We ran r2SCAN on Sr2TaNO3 in Cmcm (remark: doubtful) and found that its effective mass of electrons is 0.31 m_e.
When monoclinic ordered Zn0.25Cd0.75S0.25Se0.5Te0.25 in Cm is calculated with r2SCAN, the effective mass of electrons is 0.11 m_e.
We ran r2SCAN+D3(BJ) on tetragonal ordered Na0.5Li0.5ScTe2 in I-4 and found that its effective mass of electrons is 1.59 m_e.
When rhombohedral AlB4N5 in R3m is calculated with HSE06, the effective mass of electrons is 0.48 m_e.